## GaAs on Ge(110) with C incorporated on Ge sites at the interface, incorporated dose: 0.73x10^14 at/cm2
r²SCAN results
energy of segregation from the germanium interior to the interface: -0.22 eV
change in the band discontinuities (GaAs minus germanium): 0.02 eV

## CdS–HgCdS (31.25% Hg) heterointerface grown on ZnSe(001)
HSE06 with spin–orbit coupling results
conduction band lineup (Hg0.3125Cd0.6875S measured from CdS): -0.405 eV
valence band lineup (CdS measured from Hg0.3125Cd0.6875S): -0.232 eV
calculated band gap of CdS: 2.041 eV
calculated band gap of Hg0.3125Cd0.6875S: 1.403 eV

## orthorhombic PtSi(101) on a rhombohedral CsICl2(11-20) substrate
r²SCAN+rVV10 with HSE06 band edges results
remark: this method failed a lab check: a barrier's change between two metals on one substrate
Schottky barrier height for electrons: 0.91 eV
Schottky barrier height for holes: 2.30 eV

## cubic NiAl(110) on a cubic ZrOS(110) substrate
r²SCAN+rVV10 with HSE06 band edges results
remark: this method failed a lab check: a barrier's change between two metals on one substrate
Schottky barrier height for electrons: 0.94 eV
Schottky barrier height for holes: 2.54 eV

## PbHf0.75Ti0.25O3–Ba0.5Ca0.5Hf0.25Sn0.75O3 heterointerface grown on PbHf0.75Ti0.25O3(001)
a dielectric-dependent hybrid with spin–orbit coupling results
remark: this method failed a lab check: barrier for electrons
conduction band lineup (Ba0.5Ca0.5Hf0.25Sn0.75O3 measured from PbHf0.75Ti0.25O3): 0.149 eV

## HfNi2Si2 contact to In2AsP(001)
r²SCAN results
interface energy per unit area: 0.53 J/m2

## film of fcc Al(111) on orthorhombic Ni2Ge(100)
r²SCAN+rVV10 results
work of interfacial separation: 2.82 J/m2
closest atomic contact across the interface: 2.32 Å
contact potential V_c: -0.79 eV

## In0.625Al0.3125Ga0.0625P–GaAs heterointerface grown on GaAs(110)
HSE06 with spin–orbit coupling results
conduction band lineup (GaAs measured from In0.625Al0.3125Ga0.0625P): -0.202 eV
valence band lineup (In0.625Al0.3125Ga0.0625P measured from GaAs): -0.559 eV
calculated band gap of In0.625Al0.3125Ga0.0625P: 2.065 eV
calculated band gap of GaAs: 1.304 eV

## Sr-terminated SrSnO3(010)–Nb(110) interface
r²SCAN+rVV10 with HSE06 band edges results
Schottky barrier height for electrons: -0.36 eV

## La3Cd–a-HfO2 interface
r²SCAN results
remark: a learned potential made the glass
vacuum work function of the electrode cleaved from the insulator: 2.689 eV

## crystalline Nb3TiN4–a-ZrO2 interface, interfacial oxygen 4.5 nm⁻²
r²SCAN with HSE06 band edges results
remark: a learned potential made the glass; doubtful
Schottky barrier height for holes: 3.185 eV

## film of tetragonal CuAl2(110) on rhombohedral Ga2O3(0001)
r²SCAN+rVV10 results
remark: this method failed a lab check: work of separation
work of interfacial separation: 2.23 J/m2